Calculated properties

Crystal  Space group  System  Functional  Result
HfTa₂Si₆  C222  -  PBEsol  density of states within about 0.2 eV of the Fermi level 0.211 states/eV per atom
Bi4Se3Te3  C2/m  -  PBE+D3(BJ)  energy of formation -0.31 eV per atom
tetragonal silicon(IV) sulfide(110) surface  I4̄2d  film thickness 12.0 Å  HSE06@PBE  electron affinity 3.95 eV
Sn2S3Se  Pm  -  vdW-DF-cx  theoretical band gap 0.67 eV